First-principles data

* hexagonal BaMnS₃ (barium manganese sulfide) [P6₃/mmc], spins alternating (0001) planes: DFT-HSE06 total magnetic moment per atom 0.00 μB per atom
* trigonal Lu₃Al₅VO₁₄ (lutetium aluminum vanadium oxide) [P321]: PBE+U total magnetic moment per atom 0.04 μB per atom
* tetragonal FeIr₃PtNi₃ intermetallic [P4̄m2]: DFT-PBEsol total magnetic moment per atom 0.38 μB per atom
* BaPbRu2O6 [Imm2]: DFT-r2SCAN total magnetic moment per atom 0.40 μB per atom
* Rb2Fe2O3 [Pnma]: PBE+U total magnetic moment per atom 0.00 μB per atom
* cubic RuNi₂Ge (ruthenium nickel germanide) [Fm3̄m], on the lattice of RuNi2Sn: SCAN total magnetic moment per atom 0.62 μB per atom
* orthorhombic Fe₄O₃F₅ [Amm2], -2.25% uniaxial strain along [010], other dimensions held: DFT-PBEsol total magnetic moment per atom 0.04 μB per atom
* orthorhombic Cr₂PBr₂I [Pmm2]: DFT-HSE06 total magnetic moment per atom 1.00 μB per atom
* spinel iron thioindate, spins ferromagnetic: DFT (LDA) total magnetic moment per atom 0.57 μB per atom
* hcp Ni [P63/mmc]: revPBE total magnetic moment per atom 0.64 μB per atom [measured: Ni (fcc, Fm-3m): saturation moment per atom 0.61 μB]
* cubic LaFeO3 [Pm-3m]: DFT-PBE total magnetic moment per atom 0.63 μB per atom [measured: LaFeO3 (orthorhombic perovskite, Pnma): saturation moment per atom 0.0088 μB (single crystal, in a saturating field, weak ferromagnetic moment of canted antiferromagnet, bulk)]
* cubic MoOS [F4̄3m]: PBE0@PBE total magnetic moment per atom 0.67 μB per atom
* cubic Mo₃Cr₂B (molybdenum chromium boride) [P4₁32]: DFT-PBE total magnetic moment per atom 0.00 μB per atom
* triclinic CaNiP₂O₇ [P1̄]: PBE+U total magnetic moment per atom 0.18 μB per atom
* orthorhombic Ti₄V₄CN₇ [Amm2]: DFT-PBE (remark: doubtful) total magnetic moment per atom 0.11 μB per atom
* cubic MoCo₂ intermetallic [Fd3̄m], +1.5% uniaxial strain along [001]: DFT (LDA) total magnetic moment per atom 0.00 μB per atom
* orthorhombic Pb₃V₂O₇ (lead vanadium oxide) [Ccce]: DFT-r2SCAN total magnetic moment per atom 0.00 μB per atom
* rhombohedral BiMn₂ScO₆ (bismuth manganese scandium oxide) [R3], -2.4% biaxial strain in the (0001) plane, other dimensions held: DFT-PBE total magnetic moment per atom 0.80 μB per atom
* NbMn2Al [Fm-3m], spins alternating (110) planes: WC total magnetic moment per atom 0.00 μB per atom
* cubic CdCoCr₄O₈ (cadmium cobalt chromium oxide) [F4̄3m]: DFT-r2SCAN total magnetic moment per atom 0.64 μB per atom
* rhombohedral MgOsO₃ (magnesium osmium oxide) [R3̄]: DFT (LDA) total magnetic moment per atom 0.01 μB per atom
* monoclinic Cs₂V₂Al₂O₇ (cesium vanadium aluminum oxide) [Cm]: DFT-r2SCAN total magnetic moment per atom 0.00 μB per atom
* tetragonal MnFePd₃Ni₃ intermetallic [P4mm], -1.5% biaxial strain in the (001) plane: r2SCAN+rVV10 total magnetic moment per atom 1.26 μB per atom
* triclinic Li₂CuW₂O₈ (lithium copper tungsten oxide) [P1̄], +3% uniaxial strain along [100]: DFT-r2SCAN total magnetic moment per atom 0.08 μB per atom